Calculated properties

ordered MnRh2Se1.5S2.5 (space group R3m, rhombohedral), element: Mn by DFT-r2SCAN → field gradient Vzz at Mn -3.03 10²¹ V/m², asymmetry η of the gradient at Mn 0.00, quadrupole coupling of ⁵⁵Mn 24.20 MHz, frequency of ⁵⁵Mn's highest NQR line 7.26 MHz